With rev-vdW-DF2, we obtain for AlCl4 adsorbed on the Al-terminated RuAl(100) surface a net Bader charge on the adsorbate of -1.36 e, a work function change on adsorption (one adsorbate per 1.07 nm²) of 0.92 eV and a highest harmonic wavenumber of the adsorbate of 327 cm-1.